We ran RPBE//rev-vdW-DF2 on the reaction SiC* → C* + Si* on Ni-terminated δ-Ni2Si(100) (axes b < a < c) (remark: not checked against measurements; the surface itself rearranges) and found that its reaction energy with each species adsorbed separately is -0.15 eV. When the etch step (*O)2SiF2 + H(g) → (*O)SiHF2 + *O• (H• breaking the Si-O back bond, from the Si side; once the site has reacted with 1 HF) on crystalline SiO$_2$ in the α-cristobalite form, (101) face, with 4.9 F atoms/nm² (1.63 nm² supercell) is calculated with HSE06-D3(BJ)//r2SCAN+rVV10 (remark: not checked against measurements; other bonds change too), the energy of reaction, separated reactants to product is 1.81 eV. When the reaction cyclo[C(CH2CH3)CH2CHCHCHCH]* → PhEt* + H* on Ru(10-11) (PhEt: ethylbenzene) is calculated with rev-vdW-DF2 (remark: not checked against measurements), the reaction energy with each species adsorbed separately is -0.78 eV. We ran rev-vdW-DF2 on splitting of chemisorbed CH$_3$NC(CH$_3$)N into adsorbed CH$_3$NC(CH$_2$)N and a hydrogen adatom on Al-terminated RuAl(100) (remark: not checked against measurements; the program warned about an electronic state) and found that its reaction energy with each species adsorbed separately is -0.10 eV.